When O hopping along Si⁰-Si²⁺-O at a Si(001)/SiO2 interface, model A (entry 15: Si-Si 2.34 Å, Si-O-Si 138°) is calculated with PET-MAD (a learned potential), the site energy difference (final site minus initial site) is 5.75 eV and the migration energy is 5.94 eV.
When the formation of H$_3$Si–In(CH$_3$)–Cl by insertion of In(CH$_3$) into H$_3$Si–Cl is calculated with OrbMol (a learned potential, on PBE0 structures), the binding energy (BE) of the intermediate complex is 14.54 kJ mol⁻¹, the barrier to insertion is 64.01 kJ mol⁻¹ and the ΔE$_r$ is -70.33 kJ mol⁻¹.
When the Ru (10$\bar{1}$3) grain boundary with C at interstitial site 1 is calculated with r2SCAN (on a learned potential's structure, coarse mesh), the ΔE$_{seg}$ per defect is -1.09 eV.
We ran OrbMol (a learned potential, on PBE0 structures) on the pathway for CHI insertion into the H$_3$C-SiH$_3$ bond and found that its barrier to insertion is 9.16 kJ mol⁻¹, its ΔE$_r$ is -368.80 kJ mol⁻¹ and its singlet-triplet energy gap ΔE$_{ST}$ of the attacker is 11.09 kJ mol⁻¹.
When substitutional Se on Si site 1 (1 Co and 3 Si neighbors) in layer 1 of the a-Co$_{0.50}$Si$_{0.50}$/Si interface (sample 2) is calculated with PET-MAD (a learned potential, unrelaxed), the impurity segregation energy from the bulk is -1.12 eV.
We ran PET-MAD (a learned potential) on O hopping along Sn(for Si⁰)-Si²⁺-CH2(for O) at a Si(001)/SiO2 interface, model A (entry 10: Si-Si 2.37 Å, Si-O-Si 138°) at -5.0% strain and found that its site energy difference (final site minus initial site) is 0.842 eV and its migration energy is 3.43 eV.
When a Σ5(310) grain boundary in molybdenum with carbon segregated to interstitial site 1 is calculated with DFT (r2SCAN), the ΔE$_{seg}$ per defect is -2.49 eV, the grain boundary energy is -0.699 J/m², the grain-boundary free volume is 0.434 Å and the resistance-area product is 1.695 fΩ m².
We ran PET-MAD (a learned potential) on As hopping along Si³⁺-O-Ge(for Si⁴⁺) at a Si(001)/SiO2 interface, model B (across 10: Si-O-Si 138°) and found that its site energy difference (final site minus initial site) is -1.21 eV and its migration energy is 0.505 eV.